When the (010) surface of Fe3CoPtNi [Amm2] (5.6 Å film) is calculated with EAM (force field), the surface energy per unit area is 2.15 J/m2.
We ran rVV10 on the (0 0 1) surface of rock-salt ScC (18.5 Å thick film) and found that its surface energy per unit area is 1.56 J/m2.
When the (0 0 1) surface of Mo2W3Si10 [Fmmm, no. 69] (11.3 Å thick film) is calculated with r2SCAN+rVV10 (remark: doubtful: it includes the strain energy of another functional's geometry), the surface energy per unit area is 2.56 J/m2.
When the (1 0 0) surface of Al3B2P5 [Imm2, no. 44] (5.4 Å thick film) is calculated with DFT (PBEsol) (remark: doubtful: it includes the strain energy of another functional's geometry), the surface energy per unit area is 1.11 J/m2.
When the (001) surface of Co3Cu2 [Immm] (6.1 Å film) is calculated with EAM (force field), the surface energy per unit area is 2.28 J/m2.
When the (11-20) surface of GaAlN2 [P3m1] (4.7 Å film) is calculated with DFT (PBEsol), the surface energy per unit area is 2.24 J/m2.
When the (0 0 1) surface of NiO [Fm-3m, no. 225] (8.4 Å thick film) is calculated with MACE-MPA-0 (machine-learned potential) (remark: not the ground state), the surface energy per unit area is 1.49 J/m2.
When the (1 1 0) surface of zinc-blende AlP [F-43m, no. 216] (15.6 Å thick film) is calculated with r2SCAN+rVV10 (remark: doubtful: it includes the strain energy of another functional's geometry), the surface energy per unit area is 1.17 J/m2.
We ran DFT (PBE) on the (0 1 0) surface of TiScN2 [Pmmn, no. 59] (8.8 Å thick film) and found that its surface energy per unit area is 1.11 J/m2.
When the (0001) surface of alpha-Zr [P63/mmc] (12.9 Å film) is calculated with r2SCAN meta-GGA (remark: doubtful: it includes the strain energy of another functional's geometry), the surface energy per unit area is 1.74 J/m2. Experiment gives Zr (α (hcp), P63/mmc) a mean surface energy of 1.9 J/m².
We ran DFT (PBE) on the (1 1 0) surface of AlW2Si3 [P4mm, no. 99] (9.1 Å thick film) and found that its surface energy per unit area is 2.20 J/m2.
We ran DFT (PBEsol) on the (1 0 0) surface of NiTiGeSi [Pmn21, no. 31] (7.6 Å thick film) and found that its surface energy per unit area is 1.39 J/m2.
We ran r2SCAN+D3(BJ) on the (1 1 0) surface of C54 TiSi2 (8.2 Å thick film) and found that its surface energy per unit area is 2.74 J/m2.
When the (001) surface of MoGe2 [Pnma] (8.5 Å film) is calculated with DFT (PBEsol), the surface energy per unit area is 2.43 J/m2.
We ran DFT (PBE) on the (10-10) surface of delafossite CuInO2 [R-3m] (4.8 Å film) and found that its surface energy per unit area is 1.28 J/m2.
We ran AM05 on the (001) surface of MnP-type NiSi [Pnma] (5.5 Å film) (remark: doubtful: it includes the strain energy of another functional's geometry) and found that its surface energy per unit area is 2.25 J/m2.
When the (1 0 0) surface of Al4CuPt [I422, no. 97] (6.1 Å thick film) is calculated with DFT (PBE) (remark: doubtful: it includes the strain energy of another functional's geometry), the surface energy per unit area is 1.49 J/m2.
When the (0 1 0) surface of Zn3MgO4 [Amm2, no. 38] (11.9 Å thick film) is calculated with CHGNet 0.3.0 (machine-learned potential), the surface energy per unit area is 2.10 J/m2.
When the (1 0 0) surface of Co2CaP2 [I4/mmm, no. 139] (7.6 Å thick film) is calculated with SevenNet-l3i5 (machine-learned potential), the surface energy per unit area is 1.12 J/m2.
When the (1 0 0) surface of Ni2YB2C [I4/mmm, no. 139] (7.0 Å thick film) is calculated with DFT (PBEsol), the surface energy per unit area is 2.45 J/m2.
When the (10-10) surface of ZnMnTe2 [P-3m1, no. 164] (14.2 Å thick film) is calculated with DFT-LDA (remark: doubtful: it includes the strain energy of another functional's geometry), the surface energy per unit area is 0.60 J/m2.
When the (11-20) surface of GaInN2 [R3m, no. 160] (10.1 Å thick film) is calculated with PET-MAD-S 1.6 (machine-learned potential), the surface energy per unit area is 1.44 J/m2.
When the (001) surface of Al4GeO8 [C2/m] (22.7 Å film) is calculated with PET-MAD-S 1.6+D3(BJ) (machine-learned potential), the surface energy per unit area is 1.96 J/m2.
We ran PBEsol+D3(BJ) on the (010) surface of Na6ZnGe2 [C2/m] (7.8 Å film) (remark: doubtful: it includes the strain energy of another functional's geometry) and found that its surface energy per unit area is 0.67 J/m2.
When the (11-20) surface of TaWC [P3m1] (7.7 Å film) is calculated with DFT (PBEsol), the surface energy per unit area is 3.84 J/m2.
When the (1 0 0) surface of TiHfO4 [Pmma, no. 51] (5.8 Å thick film) is calculated with DFT (PBEsol), the surface energy per unit area is 0.94 J/m2.
We ran DFT (PBEsol) on the (1 0 0) surface of Zr2N [P42/mnm, no. 136] (8.1 Å thick film) and found that its surface energy per unit area is 2.58 J/m2.
We ran r2SCAN meta-GGA on the (010) surface of V2O5 [Pmmn] (17.4 Å film) (remark: doubtful: it includes the strain energy of another functional's geometry) and found that its surface energy per unit area is 0.61 J/m2.
When the (0001) surface of SnO2 [P3221, no. 154] (6.3 Å thick film) is calculated with SevenNet-0+D3(BJ) (machine-learned potential), the surface energy per unit area is 1.14 J/m2.
When the (0 1 0) surface of BiInBa2 [Amm2, no. 38] (10.6 Å thick film) is calculated with PW91 (remark: doubtful: it includes the strain energy of another functional's geometry), the surface energy per unit area is 0.58 J/m2.
We ran DFT-LDA on the (0 1 0) surface of GaB2N2As [Cm, no. 8] (7.5 Å thick film) and found that its surface energy per unit area is 0.59 J/m2.
We ran PET-MAD-S 1.6+D3(BJ) (machine-learned potential) on the (1 0 0) surface of rutile-type MgH2 (9.0 Å thick film) and found that its surface energy per unit area is 0.81 J/m2.